DFT results

With DFT (r2SCAN), we obtain for the (100) surface of CaPtCuGa2 [I-4m2] (8.2 Å film) a surface energy of 1.00 J/m2.

With DFT (PBEsol), we obtain for the BaTiRhP2(100) surface [I-4m2] (t_film = 3.9 Å) a work function of 3.75 eV.

Calculations on zirconium replacing hafnium (Zr<sub>Hf</sub>) in rhombohedral HfTi<sub>3</sub>C<sub>3</sub>N [#160] (1 in 4) with DFT (r2SCAN) yield a density of states within about 0.4 eV of the Fermi level of 0.183 states/eV per atom.

With v2-sregTM, we obtain for the (101) tetragonal Cr<sub>2</sub>Fe<sub>5</sub> surface [#139] (8.4 Å film) (remark: doubtful) a work function of 4.02 eV.

With N12-SX, we obtain for the (100) surface of monoclinic Mg<sub>2</sub>C<sub>3</sub> (magnesium sesquicarbide) [#12] (18.6 Å film) a theoretical smallest direct gap of 2.019 eV.

With DFT (r2SCAN), we obtain for selenium replacing tellurium (Se<sub>Te</sub>) in trigonal Pd<sub>6</sub>SnTe<sub>2</sub> [#157] (1 in 12) (remark: doubtful: it includes the strain energy of another functional's geometry) a substitution energy of 0.13 eV.

Calculations on the (111) surface of cubic Fe (iron) [#225] (7.9 Å film) with DFT (LDA) yield a density of states within about 0.2 eV of the Fermi level of 2.211 states/eV per atom.

With DFT (PBEsol), we obtain for CaSn2BiSb [P21/m] a volume of 27.7 Å³/atom.

Calculations on monoclinic Sn<sub>2</sub>Ge<sub>2</sub>STe<sub>3</sub> [#8] with DFT (PBEsol) yield a lattice constant a of 7.277 Å, a lattice constant b of 4.199 Å, a lattice constant c of 14.14 Å, a density of 6.223 g/cm³, a mean distance to the nearest neighbour of 2.862 Å and a mean distance from S to its 6 nearest neighbours of 2.837 Å.

With hybrid DFT (HSE06), we obtain for a neutral potassium vacancy (V<sub>K</sub>) in cubic K<sub>3</sub>TeH [#221] (40-atom cell) a theoretical widest gap near the Fermi level of 3.844 eV, a theoretical gap between filled and empty levels of 0.000 eV, a net spin moment of the cell of 1 μB and a largest spin moment on one atom of 0.114 μB.

Calculations on trigonal RhGe<sub>4</sub> [#152] with DFT (PBEsol) yield a density of states within about 0.4 eV of the Fermi level of 0.282 states/eV per atom.

Calculations on the (100) tetragonal SrAgTeF surface [#129] (10.7 Å film) with PBEsol+D3(BJ) yield an ionization energy of 3.39 eV.

Calculations on lead replacing sodium (Pb<sub>Na</sub>) in hexagonal NaTlO<sub>2</sub> [#194] (1 in 8) with TM (remark: doubtful: it includes the strain energy of another functional's geometry) yield a substitution energy of 1.43 eV.

Calculations on the (010) orthorhombic Ca<sub>2</sub>YAu<sub>3</sub> surface [#65] (7.6 Å film) with hybrid DFT (HSE06) yield a work function of 2.80 eV.

Calculations on a neutral calcium vacancy (V<sub>Ca</sub>) in tetragonal CaMg<sub>2</sub>Cu<sub>4</sub> [#139] (28-atom cell) with r2SCAN+D3(BJ)-ATM yield a density of states within about 0.4 eV of the Fermi level of 0.341 states/eV per atom.

Calculations on the (10-10) rhombohedral V<sub>3</sub>Mo<sub>3</sub>Sb<sub>2</sub> surface [#155] (6.1 Å film) with DFT (PBEsol) yield a density of states within about 0.2 eV of the Fermi level of 0.948 states/eV per atom.

With hybrid DFT (HSE06), we obtain for a neutral Ta vacancy (next to 2 Mo and 6 W) in Ta6W5Mo [Immm] (24-atom cell, from the pure elements) (remark: doubtful: it includes the strain energy of another functional's geometry) a formation energy of 5.57 eV.

With hybrid DFT (HSE06), we obtain for gallium replacing tin (Ga<sub>Sn</sub>) (site 2 of 2) in tetragonal CaLaRu<sub>2</sub>Sn<sub>2</sub> [#99] (1 in 8) a density of states within about 0.4 eV of the Fermi level of 0.374 states/eV per atom.

Calculations on the (100) monoclinic In<sub>2</sub>PSb surface [#5] (4.4 Å film) with hybrid DFT (HSE06) yield an electron affinity of 3.38 eV.

Calculations on hexagonal Sc<sub>10</sub>Ge<sub>3</sub>Te<sub>3</sub> [#189] with hybrid DFT (HSE06) yield a density of states within about 0.4 eV of the Fermi level of 0.592 states/eV per atom.

Calculations on Sn substituting for Nb (6-fold site) in Nb3B2 [P4/mbm] (1 in 18) with DFT (r2SCAN) yield a lattice constant a of 6.226 Å, a lattice constant c of 3.313 Å, a mean distance from the doped site to its 6 nearest neighbours of 2.588 Å and a change in volume per atom of 1.216 %.

With SevenNet-l3i5 (machine-learned potential), we obtain for a neutral silicon vacancy (V<sub>Si</sub>) in orthorhombic BaMgSi [#62] (24-atom cell, from the pure elements) a formation energy of 1.08 eV.

With DFT (PBEsol), we obtain for rhombohedral RbNbCl<sub>6</sub> [#148] (remark: doubtful) a hole mass (harmonic mean over directions) of 2.450 m_e.

Calculations on zinc replacing indium (Zn<sub>In</sub>) in monoclinic Rb<sub>2</sub>NaInI<sub>4</sub> [#10] (1 in 4) with DFT (r2SCAN) yield a net spin moment of the cell of 1 μB and a largest spin moment on one atom of 0.547 μB.